When CoNiK2H6 (P-3m1) is calculated with MACE-MPA-0 (machine-learned potential), the ΔHf is -0.25 eV atom⁻¹.

When Sn3Ag2 (P6_3/mmc) is calculated with LDA (remark: doubtful: it includes the strain energy of another functional's geometry), the ΔHf is 0.04 eV atom⁻¹.

When Al6Ru5Pt (Cmmm) is calculated with MACE-MPA-0 (machine-learned potential), the ΔHf is -0.78 eV atom⁻¹.

When Ag2Ni4MoTi (P-4m2) is calculated with r²SCAN, the ΔHf is 0.25 eV atom⁻¹.

When Zn2Ga3Y3N2 (R-3m) is calculated with PBEsol, the ΔHf is -0.44 eV atom⁻¹.

We ran MACE-MPA-0 (machine-learned potential) on Al3Co6MoHf2 (P4/mmm) (remark: doubtful: it relaxed to a cell whose proportions differ from the given one's by over 8%) and found that its ΔHf is -0.37 eV atom⁻¹.

We ran HSE06 on CdMgGe2As4 (P1) (remark: doubtful: it includes the strain energy of another functional's geometry) and found that its ΔHf is -0.26 eV atom⁻¹.

When Tl2LaAcTe3Se (Cm) (Cm-ordered, unlike-pair fraction 50%) is calculated with HSE06, the ΔHf is -1.39 eV atom⁻¹.

We ran PBEsol on SnV2Te4 (C2/m) and found that its ΔHf is -0.30 eV atom⁻¹.

We ran r²SCAN on Mg5S3Te2 (Immm) and found that its ΔHf is -1.34 eV atom⁻¹.

We ran HSE06 on Lu3O8 (P-62m) and found that its ΔHf is -1.35 eV atom⁻¹.

We ran MACE-MPA-0 (machine-learned potential) on MgCaO4 (R-3) (P-1-ordered, unlike-pair fraction 50%) and found that its ΔHf is -1.93 eV atom⁻¹.

We ran MACE-MPA-0 (machine-learned potential) on Zn6SSeTe4 (Cm) and found that its ΔHf is -0.45 eV atom⁻¹.

When CS2 (Cmce) is calculated with PET-OMAD-S (machine-learned potential) (remark: doubtful: it includes the strain energy of another functional's geometry), the ΔHf is 0.37 eV atom⁻¹.

We ran r²SCAN on Pd3SrGe (Imma) and found that its ΔHf is -0.65 eV atom⁻¹.

We ran HSE06 on In2B2As3P (Fmm2) (remark: doubtful: it includes the strain energy of another functional's geometry) and found that its ΔHf is 0.09 eV atom⁻¹.

We ran rev-vdW-DF2 on SnW2TaS8 (P3m1) and found that its ΔHf is -0.77 eV atom⁻¹.

We ran r²SCAN on LuSbO3 (R3m) and found that its ΔHf is -2.58 eV atom⁻¹.

We ran PBEsol on Hf2S2SeTe (P2_1/m) and found that its ΔHf is -1.33 eV atom⁻¹.

When Sc5Sb4S (I4/mmm) is calculated with PET-OMat-S (machine-learned potential), the ΔHf is -1.07 eV atom⁻¹.

When Ca2MoO4 (I4/mmm) is calculated with RPA@r²SCAN, the ΔHf is -2.63 eV atom⁻¹.

When Au3Cu2 (R-3m) is calculated with r²SCAN+SOC (remark: doubtful: it includes the strain energy of another functional's geometry), the ΔHf is 0.00 eV atom⁻¹.

We ran HSE06+D3(BJ) on VS2H (R3m) and found that its ΔHf is -0.81 eV atom⁻¹.

When Pd4MnSc5 (P4/mmm) (ferromagnetic order) is calculated with r²SCAN (remark: doubtful), the ΔHf is -0.75 eV atom⁻¹.

We ran PBEsol on AlSnF5 (Immm) and found that its ΔHf is -2.92 eV atom⁻¹.

When Ga4NP2As (Pmm2) is calculated with LDA, the ΔHf is -0.32 eV atom⁻¹.

We ran r²SCAN on NaKRbSb (P6_3mc) and found that its ΔHf is -0.56 eV atom⁻¹.

When Zr2Hf2C3O (R-3m) is calculated with PBEsol, the ΔHf is -1.45 eV atom⁻¹.

We ran vdW-DF3-opt2 on Sb3S4 (R-3m) and found that its ΔHf is -0.26 eV atom⁻¹.

When Al5ZrC4 (P3m1) is calculated with MS1, the ΔHf is 0.05 eV atom⁻¹.

We ran r²SCAN+D4 on Bi2Cu2O2SSe (P4mm) (remark: doubtful: it includes the strain energy of another functional's geometry) and found that its ΔHf is -0.82 eV atom⁻¹.

We ran GAM on SnIn2Pt6Sb (P-6m2) and found that its ΔHf is -0.31 eV atom⁻¹.